[r²SCAN] Sr5Pt2Zn5 [C2/m]: theoretical band gap with SOC = 0.00 eV
[r²SCAN] Sr3Ir3Si2 [Pnma, #62]: theoretical band gap with SOC = 0.00 eV